Computed values

RPBE on rescaled PBEsol geometries predicts that a free-standing 1.19 nm thick (0001) film of Co [P63/mmc] (6 atomic layers, with 9.6 H atoms/nm² adsorbed in an ordered layer on the top face, 300 K, current along [1-100]) (remark: not checked against measurements) has a ballistic conductance per unit width of 16.1 G₀/nm, a ballistic conductance per unit cross-sectional area of 1.02 ×10¹⁵ S/m², a ballistic G/A as a fraction of the bulk value of 0.986, a ratio of electrical conductivity to that of the bulk for a common constant relaxation time of 0.909 and a majority-spin fraction of the ballistic conductance of 45 %. PBEsol on rescaled r2SCAN geometries gives an unsupported (110) film with a thickness of 2.94 nm, made of MoSi₂ [I4/mmm] (13 atomic layers, with 5.6 O atoms/nm² adsorbed in an ordered layer on the top face, 300 K, current along [1-1-1]) (remark: not checked against measurements) a width-normalised ballistic conductance for a chemical potential shift of -0.2 eV of 6.51 G₀/nm, a width-normalised ballistic conductance for a chemical potential shift of -0.1 eV of 6.52 G₀/nm, a width-normalised ballistic conductance for a chemical potential shift of +0.1 eV of 9.65 G₀/nm and a width-normalised ballistic conductance for a chemical potential shift of +0.2 eV of 10.0 G₀/nm. PBEsol on rescaled r2SCAN geometries gives an unsupported (100) film with a thickness of 1.22 nm, made of PtAl [P2₁3] (10 atomic layers, both faces Al/Pt-terminated and cut 0.92 Å above the next Al/Pt layer, with 4.2 H atoms/nm² adsorbed in an ordered layer on the top face, 300 K, current along the less conductive in-plane <100> axis) (remark: not checked against measurements) a width-normalised ballistic conductance for a chemical potential shift of -0.2 eV of 4.15 G₀/nm, a width-normalised ballistic conductance for a chemical potential shift of -0.1 eV of 4.02 G₀/nm, a width-normalised ballistic conductance for a chemical potential shift of +0.1 eV of 4.92 G₀/nm and a width-normalised ballistic conductance for a chemical potential shift of +0.2 eV of 5.11 G₀/nm. PBEsol on rescaled r2SCAN geometries predicts that a free-standing 0.36 nm thick (110) film of Al2Sc [Fd-3m] (3 atomic layers, both faces Al-terminated, 300 K, current along [001]) (remark: not checked against measurements) has a width-normalised ballistic conductance for a chemical potential shift of -0.2 eV of 3.06 G₀/nm, a width-normalised ballistic conductance for a chemical potential shift of -0.1 eV of 3.36 G₀/nm, a width-normalised ballistic conductance for a chemical potential shift of +0.1 eV of 3.08 G₀/nm and a width-normalised ballistic conductance for a chemical potential shift of +0.2 eV of 2.90 G₀/nm.